Computed values

Crystal & Space group & System & Method & Result & measured \\
\hline
tetragonal Mg$_{2}$ZnBN$_{3}$ & I4/mmm & - & PET-OMAD-S (machine-learned potential) & VRH shear modulus G 54.47 GPa; VRH Young's modulus 142.4 GPa; stiffness matrix element C11 188.4 GPa; stiffness matrix element C12 112.4 GPa; stiffness matrix element C13 64.20 GPa; stiffness matrix element C33 249.9 GPa & - \\
triclinic C$_{6}$H$_{17}$SbN$_{2}$O$_{5}$ & P-1 & - & rVV10 & VRH shear modulus G 6.28 GPa; VRH Young's modulus 16.60 GPa; VRH Poisson's ratio 0.322 & - \\
tetragonal Sc$_{2}$FeCo & P4/mmm & - & MACE-MPA-0 (machine-learned potential) & VRH shear modulus G 47.40 GPa; VRH Young's modulus 125.5 GPa; stiffness matrix element C11 204.3 GPa; stiffness matrix element C12 76.14 GPa; stiffness matrix element C13 75.90 GPa; stiffness matrix element C33 205.8 GPa & - \\
trigonal YGaN$_{2}$ & P3m1 & - & PET-OMAD-S (machine-learned potential) & VRH shear modulus G 38.64 GPa; VRH Young's modulus 105.5 GPa; stiffness matrix element C11 185.2 GPa; stiffness matrix element C12 87.03 GPa; stiffness matrix element C13 109.2 GPa; stiffness matrix element C33 194.6 GPa & - \\
Ni3Al & I4/mmm & - & SevenNet-0 (machine-learned potential) & VRH shear modulus G 55.39 GPa; VRH Young's modulus 150.7 GPa; energy difference ΔE with respect to the Pm-3m phase 23.78 meV per atom; VRH Poisson's ratio 0.360; longitudinal wave velocity of the polycrystalline aggregate 5.841 km/s; transverse wave speed c$_{T}$ in a polycrystalline solid 2.731 km/s & Ni3Al (L1_2, Pm-3m): shear modulus 77.3 GPa; Ni3Al (Pm-3m): Young's modulus 203.1 GPa (polycrystal, 298 K); Ni3Al (γ', Pm-3m): Poisson's ratio 0.308 (polycrystalline average) \\
rhombohedral CdGa$_{4}$P$_{4}$Se & R3m & - & PET-OMAD-S (machine-learned potential) & VRH shear modulus G 38.35 GPa; VRH Young's modulus 97.69 GPa; stiffness matrix element C11 127.9 GPa; stiffness matrix element C12 45.61 GPa; stiffness matrix element C13 37.67 GPa; stiffness matrix element C33 150.4 GPa & - \\
monoclinic TiNiAl$_{6}$ & C2 & - & MACE-MPA-0 (machine-learned potential) & VRH shear modulus G 48.56 GPa; VRH Young's modulus 128.2 GPa; max. Γ phonon freq. (computed cell) 345.8 cm⁻¹; ΔE relative to the C2/m ordered structure (50% unlike pairs) -16.81 meV per atom; VRH Poisson's ratio 0.320; longitudinal wave velocity of the polycrystalline aggregate 6.973 km/s & - \\
SrY2S3 & Immm & - & PET-OMat-S (machine-learned potential) & VRH shear modulus G 40.22 GPa; VRH Young's modulus 102.3 GPa; ΔE relative to P-3m1 (form 1) 36.14 meV per atom; VRH Poisson's ratio 0.273; longitudinal wave velocity of the polycrystalline aggregate 5.424 km/s; transverse wave speed c$_{T}$ in a polycrystalline solid 3.034 km/s & - \\
hexagonal BI$_{3}$ & P6$_{3}$/m & at 8 GPa & r²SCAN+D3(BJ) & VRH shear modulus G 24.56 GPa; VRH Young's modulus 62.82 GPa; stiffness matrix element C11 95.57 GPa; stiffness matrix element C12 28.89 GPa; stiffness matrix element C13 26.67 GPa & - \\
cubic Be$_{2}$Ge & Fm-3m & - & SevenNet-0 (machine-learned potential) & VRH shear modulus G 18.54 GPa; VRH Young's modulus 52.01 GPa; stiffness matrix element C11 108.0 GPa; stiffness matrix element C12 79.59 GPa; stiffness matrix element C44 22.15 GPa; VRH Poisson's ratio 0.403 & - \\
orthorhombic WTi$_{2}$Al$_{3}$ & Amm2 & - & PET-OMat-S (machine-learned potential) & VRH shear modulus G 53.54 GPa; VRH Young's modulus 141.8 GPa; VRH Poisson's ratio 0.324; longitudinal wave velocity of the polycrystalline aggregate 5.713 km/s; transverse wave speed c$_{T}$ in a polycrystalline solid 2.917 km/s; Debye temperature from elastic wave velocities 387.3 K & - \\
tetragonal GdAgOTe & P4/nmm & - & r²SCAN & VRH shear modulus G 36.85 GPa; VRH Young's modulus 94.96 GPa; stiffness matrix element C11 144.2 GPa; stiffness matrix element C12 52.39 GPa; stiffness matrix element C13 47.27 GPa; stiffness matrix element C33 102.1 GPa & - \\
orthorhombic CrCo$_{5}$ & Amm2 & - & MACE-MPA-0 (machine-learned potential) & VRH shear modulus G 99.07 GPa; VRH Young's modulus 256.6 GPa; energy difference ΔE with respect to the Cmmm phase -5.46 meV per atom; VRH Poisson's ratio 0.295; longitudinal wave velocity of the polycrystalline aggregate 6.194 km/s; transverse wave speed c$_{T}$ in a polycrystalline solid 3.339 km/s & - \\
hexagonal NaInPH & P6$_{3}$mc & - & PET-MAD-S 1.6 (machine-learned potential) & VRH shear modulus G 22.40 GPa; VRH Young's modulus 54.62 GPa; stiffness matrix element C11 89.92 GPa; stiffness matrix element C12 26.18 GPa; stiffness matrix element C13 16.48 GPa; stiffness matrix element C33 32.56 GPa & - \\
PbHg4S5 & I4/mmm & - & PET-OMat-S (machine-learned potential) & VRH shear modulus G 21.56 GPa; VRH Young's modulus 57.65 GPa; stiffness matrix element C11 82.15 GPa; stiffness matrix element C12 40.01 GPa; stiffness matrix element C13 47.53 GPa; stiffness matrix element C33 100.6 GPa & - \\
Mg2Cd2SSe2Te & Amm2 & - & PET-OMat-S (machine-learned potential) & VRH shear modulus G 14.77 GPa; VRH Young's modulus 39.74 GPa; VRH Poisson's ratio 0.345; longitudinal wave velocity of the polycrystalline aggregate 3.843 km/s; transverse wave speed c$_{T}$ in a polycrystalline solid 1.870 km/s; Debye temperature from elastic wave velocities 203.5 K & - \\